CoFe₂ (space group P3̄m1) was studied in v2-sregTM, where its magnetic moment per atom equals 2.31 μ_B/atom.
Within r2SCAN, a neutral F vacancy (site 3 of 4) in InNH₅OF₄ (space group P1̄) (24-atom simulation cell) is found to have an average outward movement of the atoms coordinating the defect site of -0.172 Å.
Within GAM, a neutral N vacancy (site 2 of 3) in Al₂In₃N₃As₂ (space group Cm) (30-site supercell, all Δμ = 0 relative to the elemental phases) (remark: doubtful: it includes the strain energy of another functional's geometry) is found to have a defect formation enthalpy ΔHf of 1.29 eV.
CrMo (space group Fd3̄m) was studied in PBEsol, where its a equals 5.976 Å, its theoretical density equals 9.209 g/cm^3, its mean distance to the closest neighbouring atom equals 2.588 Å and its minimum distance between any two atoms equals 2.588 Å.
A neutral Mg vacancy (site 2 of 2) in CrMgO₄ (space group C2/m) (24-atom simulation cell) was studied in r2SCAN (remark: doubtful), where its calculated largest gap near EF equals 1.752 eV.
Within TASK, Te incorporated on the Se sublattice in Ga₂CuLiSe₄ (space group I4̄2m) (x_Te = 2.78%) is found to have a calculated largest gap near EF of 1.335 eV and a calculated occupied-unoccupied gap of 1.335 eV.
Within r²SCAN-L, Ag incorporated on the W sublattice in delta-WN (1 out of 18) (remark: doubtful: it includes the strain energy of another functional's geometry) is found to have a ΔE_sub of 0.24 eV.
Within PET-MAD-S 1.6 (machine-learned potential), the (100) surface of TaIr2Cu (space group I4/mmm) (5.9 Å film) is found to have a surface energy γ of 2.89 J/m².